## the reaction Ir(CH2CH)(C2H4)(acac)* → Ir(CH2CH)(C2H4)* + acac* on Ir(100), acac: acetylacetonate
rev-vdW-DF2 results
remark: this method missed its lab check; the saddle has no imaginary mode on a rigid slab; the barrier may be too low, as DFT didn't follow the whole path
E_TS − E_IS, with the adsorbed reactant as initial state: 0.68 eV

## reaction Co(EtCp)2* → Co(cyclo[C(CHCH3)CHCHCHCH])(EtCp)* + H* on Si-terminated CoSi2(111) precovered with 16.1 Si per nm², periodic surface cell of 1.49 square nanometres
optB88-vdW//rev-vdW-DF2 results
remark: the same calculation in rev-vdW-DF2 missed its lab check on clean surfaces' barriers
E_TS − E_IS, with the adsorbed reactant as initial state: 1.24 eV
E_TS − E(gas-phase reactant): -0.61 eV

## the reaction Ni(EtCp)2* → Ni(EtCp)* + (EtCp)* on Ni/Si-terminated NiSi(111) precovered with 2.6 Si per nm², 1.54 nm² cell
rev-vdW-DF2 results
remark: this method missed its lab check on clean surfaces' barriers; DFT didn't follow the whole path
E_TS − E_IS, with the adsorbed reactant as initial state: 1.39 eV
E_TS − E(gas-phase reactant): -0.49 eV

## reaction tmm* → CH2CCH2* + CH2* on Al-terminated NiAl(100), tmm: trimethylenemethane
rev-vdW-DF2 results
remark: this method missed its lab check
E_TS − E_IS, with the adsorbed reactant as initial state: 2.05 eV

## the reaction HI* → H* + I* on Ru(0001) precovered with 1.3 hfac per nm², 1.59 nm² cell, hfac: hexafluoroacetylacetonate
optB88-vdW//rev-vdW-DF2 results
remark: the same calculation in rev-vdW-DF2 missed its lab check on clean surfaces' barriers; the saddle is mainly another motion than the bond's breaking
E_TS − E_IS, with the adsorbed reactant as initial state: 0.09 eV
activation barrier for the back reaction starting from separately adsorbed products: 2.21 eV

## the reaction Rh(EtCp)(chd)* → Rh(EtCp)* + chd* on Rh(111) precovered with 7.6 O per nm², 1.57 nm² cell, chd: 1,3-cyclohexadiene
optB88-vdW//rev-vdW-DF2 results
remark: the same calculation in rev-vdW-DF2 missed its lab check on clean surfaces' barriers; the layer rearranges into a lower form than its reference; includes a transfer of charge that depends on the cell, and is probably overstated; the layer has a lower arrangement that the search missed; counts from the reactant's rearranged layer; the top may be too high, as its layer is in a higher form than the reactant's; the search may have missed a lower arrangement of the layer; DFT didn't follow the whole path
E_TS − E_IS, with the adsorbed reactant as initial state: 0.74 eV

## *CH3C(CH2)CH3 → *CH3C(CH2)CH2 + *H on Ni2Al3(10-11) (Al-terminated)
optB88-vdW//rev-vdW-DF2 results
remark: the same calculation in rev-vdW-DF2 missed its lab check
E_TS − E_IS, with the adsorbed reactant as initial state: 1.18 eV
E_TS − E(gas-phase reactant): -0.37 eV

## CH3CCH3* dissociating to CH3CCH2* + H* on Al/Cu-terminated θ-CuAl2(101)
rev-vdW-DF2 results
remark: this method missed its lab check
E_TS − E_IS, with the adsorbed reactant as initial state: 0.97 eV

## the reaction Al(CH3)3* → Al(CH3)2* + CH3* on Mo(321) precovered with 3.6 N(CH3)2 per nm², 1.11 nm² cell
optB88-vdW//rev-vdW-DF2 results
remark: the same calculation in rev-vdW-DF2 missed its lab check on clean surfaces' barriers; the layer rearranges into a higher form than its reference, and a lower one may exist; an adsorbed state may be short-lived; it may split as it lands
E_TS − E_IS, with the adsorbed reactant as initial state: 0.05 eV

## fragmentation of adsorbed SiF3CH3 into CH3 and SiF3 adspecies on Si-terminated Mo5Si3(110)
rev-vdW-DF2 results
remark: this method missed its lab check
E_TS − E_IS, with the adsorbed reactant as initial state: 1.79 eV
E_TS − E(gas-phase reactant): 1.48 eV

## Si2H6* dissociation into SiH3SiH2* and H* on the Si-terminated (112) surface of tetragonal WSi2 with 16.9 preadsorbed F atoms per nm², periodic surface cell of 1.24 square nanometres
RPBE//rev-vdW-DF2 results
remark: the surface itself rearranges; the layer rearranges into a lower form than its reference; the layer has a lower arrangement that the search missed; counts from the reactant's rearranged layer; the top may be too high, as its layer is in a higher form than the reactant's; may include a further rebuilding of the surface; the reactant is unbound in this method, so this means little
E_TS − E_IS, with the adsorbed reactant as initial state: 2.20 eV

## reaction Ti(CH3)Cp2* → Ti(CH3)(Cp)* + (Cp)* on Si-terminated C49-TiSi2(021) (axes a < c < b)
optB88-vdW//rev-vdW-DF2 results
remark: the same calculation in rev-vdW-DF2 missed its lab check; DFT didn't follow the whole path
E_TS − E_IS, with the adsorbed reactant as initial state: 0.99 eV

## the reaction Rh(C2H4)2* → Rh(C2H4)* + C2H4* on Al/Rh-terminated RhAl(110) precovered with 4.0 Al(CH3) per nm², 1.01 nm² cell
RPBE//rev-vdW-DF2 results
remark: an adsorbed state may be short-lived
E_TS − E_IS, with the adsorbed reactant as initial state: 0.39 eV

## the reaction SiBr4* → SiBr3* + Br* on Mo/Si-terminated tetragonal MoSi2(110)
optB88-vdW//rev-vdW-DF2 results
remark: the same calculation in rev-vdW-DF2 missed its lab check; the barrier may be too low, as DFT didn't follow the whole path
E_TS − E_IS, with the adsorbed reactant as initial state: 0.32 eV
E_TS − E(gas-phase reactant): -2.23 eV

## the reaction Sc(Me-amd)2* → Sc(Me-amd)* + Me-amd* on Sc/Si-terminated ScSi(010) (axes c < a < b), Me-amd: N,N'-dimethylacetamidinate
rev-vdW-DF2 results
remark: this method missed its lab check; the saddle has no imaginary mode on a rigid slab; the barrier may be too low, as DFT didn't follow the whole path; the saddle is mainly another motion than the bond's breaking
E_TS − E_IS, with the adsorbed reactant as initial state: 2.51 eV

## the reaction Hf(cyclo[C(CH2)CHCHCHCH])(MeCp)* → Hf(MeCp)* + cyclo[C(CH2)CHCHCHCH]* on Hf/N-terminated HfN(100)
r²SCAN+rVV10//rev-vdW-DF2 results
remark: the same calculation in rev-vdW-DF2 missed its lab check; an adsorbate's ring lies on the surface, and has nearly left its metal; the barrier may be far too high, as the path may not begin at the reactant's lowest pose; DFT didn't follow the whole path
E_TS − E_IS, with the adsorbed reactant as initial state: 1.58 eV